DFT results

Compound; Symmetry; System; Method; Calculated smallest direct gap [eV]; measured
Ga₂PAs; Cm; +1.2% isotropic strain within the (010) plane; revPBE; 0.825; GaP0.5As0.5 (alloy, F-43m): smallest direct gap = 2.04 eV (polycrystal, 1e+17 carriers per cm³, 300 K, electroreflectance)